{"formula": "V6N", "sg": "P-31m", "xc": "DFT (PBEsol)", "formation energy per atom [eV atom⁻¹]": -0.32}
{"formula": "CuAlO2", "sg": "Pna21", "xc": "HSE06 hybrid DFT", "formation energy per atom [eV atom⁻¹]": -2.04}
{"formula": "Ta2VMo", "sg": "Fm-3m", "xc": "HSE06 hybrid DFT", "formation energy per atom [eV atom⁻¹]": -0.08}
{"formula": "ordered Ba0.5Ca0.5Se0.5S0.5", "sg": "P1", "xc": "DFT-LDA", "formation energy per atom [eV atom⁻¹]": -2.14}
{"formula": "Na2CN2", "sg": "C2/m", "xc": "RPA@r2SCAN", "formation energy per atom [eV atom⁻¹]": -0.53}
{"formula": "SrCa2Al2As4", "sg": "C2/m", "xc": "HSE06 hybrid DFT", "formation energy per atom [eV atom⁻¹]": -1.03}
{"formula": "CaB2ZrS3O3", "sg": "P1", "xc": "HSE06 hybrid DFT", "formation energy per atom [eV atom⁻¹]": -2.07}
{"formula": "ordered TiNbSe0.75S0.25", "sg": "I4mm", "xc": "rVV10", "formation energy per atom [eV atom⁻¹]": -0.76}
{"formula": "SrMgIn2Al", "sg": "I-4m2", "xc": "PBEsol+D3(BJ)", "formation energy per atom [eV atom⁻¹]": -0.32}
{"formula": "ordered NaBa0.5Sr0.5Bi", "sg": "P-4m2", "xc": "DFT (PBEsol)", "formation energy per atom [eV atom⁻¹]": -0.69}
{"formula": "Cs2SrSn2SeS3", "sg": "Cm", "xc": "HSE06 hybrid DFT", "formation energy per atom [eV atom⁻¹]": -1.18}
{"formula": "PtRhAl2", "sg": "Fm-3m", "xc": "HSE06 hybrid DFT", "remark": "doubtful: it includes the strain energy of another functional's geometry", "formation energy per atom [eV atom⁻¹]": -1.19}
{"formula": "ordered In0.125Ga0.5Al0.375Sb", "sg": "R3m", "xc": "r2SCAN meta-GGA", "formation energy per atom [eV atom⁻¹]": -0.23}
{"formula": "ordered Mg0.75Hg0.25O", "sg": "P4/mmm", "xc": "SevenNet-l3i5 (machine-learned potential)", "formation energy per atom [eV atom⁻¹]": -1.90}
{"formula": "YGa2AlN4", "sg": "Pmm2", "xc": "HSE06 hybrid DFT", "formation energy per atom [eV atom⁻¹]": -0.91}
{"formula": "Sr2Hf3S8", "sg": "C2/m", "xc": "DFT (PBEsol)", "formation energy per atom [eV atom⁻¹]": -1.79}
{"formula": "YZrIn", "sg": "P63/mmc", "xc": "rev-vdW-DF2", "remark": "doubtful: it includes the strain energy of another functional's geometry", "formation energy per atom [eV atom⁻¹]": -0.26}
{"formula": "RbIBr2", "sg": "R-3m", "xc": "DFT (PBEsol)", "formation energy per atom [eV atom⁻¹]": -1.11}
{"formula": "TaNbAsN", "sg": "Pmm2", "xc": "r2SCAN meta-GGA", "formation energy per atom [eV atom⁻¹]": -0.67}
{"formula": "Hf3PtCu2", "sg": "P4/mmm", "xc": "DFT (PBEsol)", "formation energy per atom [eV atom⁻¹]": -0.41}
{"formula": "Ag2HgSiS3Te", "sg": "Cm", "xc": "DFT-LDA", "formation energy per atom [eV atom⁻¹]": -0.31}
{"formula": "Ti2Ru", "sg": "P-3m1", "xc": "r2SCAN+rVV10", "formation energy per atom [eV atom⁻¹]": -0.54}
{"formula": "Sr2BaGa", "sg": "P4mm", "xc": "MS1", "formation energy per atom [eV atom⁻¹]": -0.18}
{"formula": "Pt5NiSi3", "sg": "Amm2", "xc": "HSE06 hybrid DFT", "remark": "doubtful: it includes the strain energy of another functional's geometry", "formation energy per atom [eV atom⁻¹]": -0.80}
{"formula": "C5Sn3", "sg": "R3m", "xc": "AM05", "formation energy per atom [eV atom⁻¹]": 1.38}
{"formula": "Ta2PdSi2", "sg": "Immm", "xc": "r2SCAN+SOC", "formation energy per atom [eV atom⁻¹]": -0.59}
{"formula": "LiHfPtIn", "sg": "F-43m", "xc": "LAK", "formation energy per atom [eV atom⁻¹]": -0.81}
{"formula": "Ti2WAl3", "sg": "Cmmm", "xc": "PET-OMAD-S (machine-learned potential)", "formation energy per atom [eV atom⁻¹]": -0.28}
{"formula": "Mn3Sn", "sg": "Fm-3m", "xc": "DFT (PBEsol)", "remark": "not the ground state", "formation energy per atom [eV atom⁻¹]": 0.25}
{"formula": "BaSrCu3O5", "sg": "Amm2", "xc": "WC", "remark": "doubtful: it includes the strain energy of another functional's geometry", "formation energy per atom [eV atom⁻¹]": -1.48}
{"formula": "BeMg4S3Te2", "sg": "R3m", "xc": "AM05", "remark": "doubtful: it includes the strain energy of another functional's geometry", "formation energy per atom [eV atom⁻¹]": -0.87}
{"formula": "In4GeBi2S", "sg": "I-42m", "xc": "DFT (PBEsol)", "formation energy per atom [eV atom⁻¹]": -0.03}